Computed values

## AgAlTe2 [Pmc21]
DFT-PBE results
ρ_calc: 5.15 g cm⁻³
energy relative to competing phases: 17 meV atom⁻¹
cohesive energy per atom: 3.04 eV per atom

## tetragonal As1 Au2 K5 O4 [P-42m]
r²SCAN+rVV10 results
ρ_calc: 4.40 g cm⁻³
energy relative to competing phases: 106 meV atom⁻¹
cohesive energy per atom: 3.50 eV per atom

## orthorhombic tungsten nickel boride W3NiB3 [Cmcm]
r²SCAN+rVV10 results
ρ_calc: 14.93 g cm⁻³
energy relative to competing phases: -8 meV atom⁻¹
cohesive energy per atom: 7.45 eV per atom
N(EF): 0.28 per eV per atom

## hexagonal Th4Re3Tc3Al2 intermetallic [P-6m2]
DFT (r2SCAN) results
ρ_calc: 12.92 g cm⁻³
energy relative to competing phases: 34 meV atom⁻¹
cohesive energy per atom: 6.28 eV per atom
N(EF): 0.86 per eV per atom

## orthorhombic Cl1 Ga1 S1 [Pnnm]
r²SCAN+D4 results
ρ_calc: 3.18 g cm⁻³
energy relative to competing phases: -28 meV atom⁻¹

## B2 MgAu
DFT (r2SCAN) results
ρ_calc: 10.50 g cm⁻³
energy relative to competing phases: -52 meV atom⁻¹
cohesive energy per atom: 3.18 eV per atom
N(EF): 0.27 per eV per atom

## tetragonal Pt2GaAl3 intermetallic [P-4m2]
r²SCAN+rVV10 results
ρ_calc: 8.77 g cm⁻³
energy relative to competing phases: 22 meV atom⁻¹
cohesive energy per atom: 5.27 eV per atom
N(EF): 0.37 per eV per atom

## cubic V2WOs intermetallic [Fm-3m]
DFT (r2SCAN) results
ρ_calc: 14.19 g cm⁻³
energy relative to competing phases: -15 meV atom⁻¹
cohesive energy per atom: 6.66 eV per atom
N(EF): 0.46 per eV per atom

## tetragonal SrIn3Sn intermetallic [I4mm]
DFT-PBEsol results
ρ_calc: 6.20 g cm⁻³
N(EF): 0.33 per eV per atom

## γ-TiH [P42/mmc]
DFT (r2SCAN) results
ρ_calc: 4.10 g cm⁻³
energy relative to competing phases: -11 meV atom⁻¹
N(EF): 0.43 per eV per atom

## Cu3BeScTe4 [P-43m]
DFT (r2SCAN) results
ρ_calc: 5.86 g cm⁻³
energy relative to competing phases: 101 meV atom⁻¹
cohesive energy per atom: 3.62 eV per atom

## tetragonal cesium rhodium germanide CsRhGe [P4/nmm]
r²SCAN+rVV10 results
ρ_calc: 6.35 g cm⁻³
cohesive energy per atom: 4.00 eV per atom
N(EF): 0.185 per eV per atom

## Si2O(PO4)2 [P-1]
DFT (r2SCAN) results
ρ_calc: 3.10 g cm⁻³
energy relative to competing phases: 59 meV atom⁻¹
cohesive energy per atom: 5.78 eV per atom

## tetragonal rhenium ruthenium aluminum silicide Re8RuAl2Si3 [P4/mmm]
DFT (r2SCAN) results
ρ_calc: 15.12 g cm⁻³
energy relative to competing phases: 22 meV atom⁻¹
cohesive energy per atom: 6.59 eV per atom
N(EF): 0.34 per eV per atom

## cubic LiNi2Be intermetallic [Fm-3m]
DFT (r2SCAN) results
ρ_calc: 5.93 g cm⁻³
cohesive energy per atom: 3.81 eV per atom
N(EF): 0.372 per eV per atom

## cubic LuMg2Ni intermetallic [Fm-3m]
DFT-PBEsol results
ρ_calc: 6.37 g cm⁻³
N(EF): 0.66 per eV per atom

## orthorhombic rubidium lutetium fluoride RbLuF4 [Pnma]
DFT (r2SCAN) results
ρ_calc: 4.84 g cm⁻³
cohesive energy per atom: 5.34 eV per atom

## hexagonal niobium beryllium germanide NbBeGe [P63/mmc]
DFT (r2SCAN) results
ρ_calc: 7.09 g cm⁻³
cohesive energy per atom: 4.96 eV per atom
N(EF): 0.371 per eV per atom

## K2CaSiO4 [I-4]
DFT (r2SCAN) results
ρ_calc: 2.65 g cm⁻³
cohesive energy per atom: 5.15 eV per atom

## orthorhombic As1 S1 Y1 [Pnma]
r²SCAN+rVV10 results
ρ_calc: 5.27 g cm⁻³
energy relative to competing phases: -82 meV atom⁻¹
cohesive energy per atom: 5.33 eV per atom
N(EF): 0.01 per eV per atom

## hexagonal CaCdPb intermetallic [P-62m]
DFT (r2SCAN) results
ρ_calc: 7.18 g cm⁻³
energy relative to competing phases: 8 meV atom⁻¹
cohesive energy per atom: 2.50 eV per atom
N(EF): 0.18 per eV per atom

## tetragonal cadmium indium selenide CdIn2Se4 [P-42m]
r²SCAN+rVV10 results
ρ_calc: 5.46 g cm⁻³
energy relative to competing phases: -21 meV atom⁻¹
cohesive energy per atom: 3.20 eV per atom
measured: density = 5.54 g/cm³ (direct experimental density, not x-ray)

## cubic perovskite BaNbO3 [Pm-3m]
r²SCANh results
ρ_calc: 6.76 g cm⁻³

## hexagonal Ge1 K1 P1 [P63mc]
r²SCAN+rVV10 results
ρ_calc: 3.19 g cm⁻³
cohesive energy per atom: 3.24 eV per atom

## tetragonal Ba1 Cd1 F1 Sb1 [P4/nmm]
r²SCAN+rVV10 results
ρ_calc: 6.36 g cm⁻³
energy relative to competing phases: -37 meV atom⁻¹
cohesive energy per atom: 3.86 eV per atom

## rhombohedral nickel copper beryllium silicide Ni7Cu2Be3Si2 [R-3m]
DFT (r2SCAN) results
ρ_calc: 7.39 g cm⁻³
energy relative to competing phases: 80 meV atom⁻¹
cohesive energy per atom: 4.71 eV per atom
N(EF): 0.43 per eV per atom

## rhombohedral thallium strontium tin selenide Tl2SrSnSe3 [R3m]
r²SCAN+rVV10 results
ρ_calc: 6.70 g cm⁻³
cohesive energy per atom: 3.56 eV per atom

## monoclinic Br2 Se1 Sn2 [P21/m]
r²SCAN+rVV10 results
ρ_calc: 5.11 g cm⁻³
energy relative to competing phases: 42 meV atom⁻¹
cohesive energy per atom: 3.17 eV per atom

## TaIn5S2 [P-6m2]
DFT (r2SCAN) results
ρ_calc: 7.16 g cm⁻³
cohesive energy per atom: 3.73 eV per atom
N(EF): 0.37 per eV per atom

## hexagonal Ce3TiBi5 intermetallic [P63/mcm]
r²SCAN+rVV10 results
ρ_calc: 9.75 g cm⁻³
energy relative to competing phases: -27 meV atom⁻¹
cohesive energy per atom: 4.27 eV per atom
N(EF): 0.51 per eV per atom

## SrGeSe2 [Cc]
r²SCAN+rVV10 results
ρ_calc: 4.61 g cm⁻³
energy relative to competing phases: 57 meV atom⁻¹
cohesive energy per atom: 4.13 eV per atom

## Hg2GeSe [P-3m1]
r²SCAN+rVV10 results
ρ_calc: 9.36 g cm⁻³
energy relative to competing phases: 43 meV atom⁻¹
cohesive energy per atom: 2.15 eV per atom
N(EF): 0.18 per eV per atom